DFT results

Task: estimate the r²SCAN result for BaLa2Se4 in I-42d.
Answer: bulk modulus K 54 GPa